Computed values

At the rVV10 level, C17H15NO4 (space group P1, #1) ((001) biaxial strain, ε_∥ = +2%, ε_⊥ = 0) (remark: doubtful: the result may have an error that comes from the set-up or the analysis) shows a distance from carbon to the furthest atom in its first coordination sphere of 1.522 Å.

At the rVV10 level, C8H22N2O20 (space group P-1, #2) (at 4.5 GPa) shows a distance from carbon to the furthest atom in its first coordination sphere of 1.293 Å and a volume change of -15.34 %.

At the HSE06+D3 level, C5FeO5 (space group C2/c, #15) (+1.2% (100) biaxial strain) shows a distance from carbon to the furthest atom in its first coordination sphere of 1.147 Å.

At the r2SCAN meta-GGA level, Sn4SiCGe4 (space group P1, #1) (at 4 GPa) shows a distance from carbon to the furthest atom in its first coordination sphere of 1.875 Å and a volume change of -4.900 %.

According to r2SCAN+D3(BJ), C20H10N2 (space group P-1) has a distance from carbon to the furthest atom in its first coordination sphere of 1.444 Å.

At the r2SCAN+D3(BJ) level, C8H7BrO2 (space group P-1) shows a distance from carbon to the furthest atom in its first coordination sphere of 1.466 Å.

At the r2SCAN+D3(BJ) level, C8H8N2O2 (space group C2/c, #15) (at 3 GPa) shows a distance from carbon to the furthest atom in its first coordination sphere of 1.446 Å and a volume change of -12.52 %.

According to HSE06+D3, C20H16 (space group P-1) (at 3 GPa) has a distance from carbon to the furthest atom in its first coordination sphere of 1.497 Å and a volume change of -14.01 %.

According to r2SCAN+D3(BJ), CI3F (space group Pnma, #62) has a distance from carbon to the furthest atom in its first coordination sphere of 1.348 Å.

According to r2SCAN meta-GGA, Hf3NbCN3 (space group Amm2) has a distance from carbon to the furthest atom in its first coordination sphere of 2.255 Å.

At the r2SCAN meta-GGA level, U4B3C5 (space group Pmm2, #25) shows a distance from carbon to the furthest atom in its first coordination sphere of 1.578 Å.

At the r2SCAN+D3(BJ) level, monoclinic CBr4 (space group C2/c, #15) (at 2 GPa) shows a distance from carbon to the furthest atom in its first coordination sphere of 1.946 Å and a volume change of -14.07 %.

According to r2SCAN+D3(BJ), alpha-tetrathiafulvalene (C6H4S4) (at 1 GPa) has a distance from carbon to the furthest atom in its first coordination sphere of 1.350 Å and a volume change of -6.234 %.

According to r2SCAN meta-GGA, Sn4CSi3 (space group Amm2) (+0.5% biaxial strain in the (001) plane) has a distance from carbon to the furthest atom in its first coordination sphere of 2.392 Å and an ε_zz (z normal to the (001) plane) of -0.449 %.

At the r2SCAN+D3(BJ) level, C2H2Cl4 (space group P21/c, #14) (at 1 GPa) shows a distance from carbon to the furthest atom in its first coordination sphere of 1.088 Å and a volume change of -7.543 %.

According to r2SCAN meta-GGA, Ag2CO3 (space group P21/m, #11) (uniaxially strained by -0.75% along [100]) has a distance from carbon to the furthest atom in its first coordination sphere of 1.302 Å and an average transverse strain of 0.169 %.

At the HSE06+D3 level, C8O4Te2 (space group Pnnm, #58) (+2% (001) biaxial strain) shows a distance from carbon to the furthest atom in its first coordination sphere of 1.490 Å.

At the DFT (PBEsol) level, Ba5YC6 (space group C2/m) (-1.5% uniaxial strain along [010]) shows a distance from carbon to the furthest atom in its first coordination sphere of 2.441 Å and an average transverse strain of 0.644 %.

At the HSE06+D3 level, monoclinic benzene (C6H6) (at 2 GPa) shows a distance from carbon to the furthest atom in its first coordination sphere of 1.082 Å.

At the r2SCAN+D3(BJ) level, C5H5NTe3 (space group P-1, #2) (+2.4% (001) biaxial strain) shows a distance from carbon to the furthest atom in its first coordination sphere of 1.486 Å and an ε_zz (z normal to the (001) plane) of -2.248 %.

At the DFT (PBEsol) level, the terbium platinum carbide TbPtC2 (space group Amm2, #38) (uniaxially strained by +2% along [100]) shows a distance from carbon to the furthest atom in its first coordination sphere of 1.371 Å and an average transverse strain of -0.197 %.

At the r2SCAN meta-GGA level, SnGe4C (space group Cm) (-0.5% uniaxial strain along [001]) shows a distance from carbon to the furthest atom in its first coordination sphere of 2.210 Å and an average transverse strain of 0.150 %.

According to HSE06+D3, C6H3I3 (space group P212121, #19) (at 6 GPa) has a distance from carbon to the furthest atom in its first coordination sphere of 1.385 Å and a volume change of -27.70 %.

At the r2SCAN+D3(BJ) level, C11H12FIN4O3 (space group P1, #1) (at 2 GPa) shows a distance from carbon to the furthest atom in its first coordination sphere of 1.429 Å and a volume change of -10.33 %.

According to HSE06+D3, C2H6N10O2 (space group P-1, #2) (at 3 GPa) has a distance from carbon to the furthest atom in its first coordination sphere of 1.424 Å.

At the r2SCAN+rVV10 level, C2N2Te3 (space group Pnma, #62) (at 1 GPa) shows a distance from carbon to the furthest atom in its first coordination sphere of 1.164 Å and a volume change of -5.975 %.

At the r2SCAN+D3(BJ) level, C14H8S6 (space group P21/c, #14) (at 2 GPa) shows a distance from carbon to the furthest atom in its first coordination sphere of 1.433 Å and a volume change of -10.30 %.

According to r2SCAN meta-GGA, Sn4Ge10SiC (space group P1, #1) has a distance from carbon to the furthest atom in its first coordination sphere of 2.275 Å.

At the HSE06+D3 level, C14H12Cl6Si2 (space group P-1) (+1% biaxial strain in the (001) plane) shows a distance from carbon to the furthest atom in its first coordination sphere of 1.512 Å.

At the r2SCAN+D3(BJ) level, C16H6Cl2N4 (space group P21/c, #14) (at 6 GPa) shows a distance from carbon to the furthest atom in its first coordination sphere of 1.482 Å and a volume change of -19.50 %.

According to r2SCAN+D3(BJ), C5H4N2O2 (space group P21/m, #11) has a distance from carbon to the furthest atom in its first coordination sphere of 1.504 Å.

According to HSE06+D3, C18H12P4 (space group P-1, #2) (at 1 GPa) has a distance from carbon to the furthest atom in its first coordination sphere of 1.441 Å and a volume change of -9.792 %.